Calculated properties

Q: What does r2SCAN+rVV10 give for In24GeBi22Te [Pmm2]?
A: The E_f is 0.0 eV/atom.

Q: What does r2SCAN+rVV10 give for CdSb2O6 [P-31m]?
A: The E_f is -1.6 eV/atom.